Calculated properties

LiAgInCl3 (Imm2) / HSE06 (remark: doubtful: it includes the strain energy of another functional's geometry) / energy of mixing from Li2InCl3 and Ag2InCl3 in the Immm structure: 3.373 meV/atom